According to HSE06, C₁₂H₁₀Br₂O₃ (P1̄) has a calculated band-gap energy of 4.2 eV.
According to r²SCAN, PdSiSb (P21/c) has a plasma energy of 1.52 eV, an rms Fermi velocity ⟨v_F²⟩^(1/2) of 5.09 ×10⁵ m/s, a ρλ of 116 ×10⁻¹⁶ Ω m², a minimum plasma energy ħω_p of 1.45 eV, a largest principal plasma frequency of 1.62 eV and a best-axis ρλ of 98.5 ×10⁻¹⁶ Ω m².
According to r²SCAN, strontium niobium oxynitride (Ima2) has an energy separation between the two highest valence bands of 0.34 eV.
At the r²SCAN level, Y₆WO₁₂ (R3̄) shows a mean Bader charge on yttrium atoms of 2.24 e, a mean Bader charge on tungsten atoms of 3.17 e and a mean Bader charge on oxygen atoms of -1.38 e.
At the r²SCAN+rVV10 level, C₈H₆CaO₅ (P2₁/c) shows a principal component of the electric field gradient at the calcium site of 1.64 ×10²¹ V/m², an asymmetry parameter of the electric field gradient at Ca of 0.19, an absolute value of eQV_zz/h at the calcium nucleus of 1.61 MHz and a highest NQR transition frequency for Ca of 0.345 MHz.
According to r²SCAN, Mg₅Zn₂In₄ (Pbam) has a formation energy of -0.1 eV/atom.
According to r²SCAN, Ca₃Rh₇Zn₂ (R3̄m) has an unscreened Drude ħω_p of 3.26 eV, a smallest eigenvalue of the unscreened plasma frequency tensor of 1.81 eV, a lowest plasmon excitation energy of 9.75 eV, a negative of the ratio of the real to the imaginary part of the permittivity at 633 nm of 0.57, a solar absorptance at zero transmittance of 31 % and a fraction of daylight transmitted by a 10-nm-thick film of 20 %.
According to r²SCAN, IrAgZn₂ (Fm3̄m) has a Bader volume averaged over Ir sites of 20.1 Å3, a Bader volume averaged over Ag sites of 15.4 Å3 and a Bader volume averaged over Zn sites of 10.9 Å3.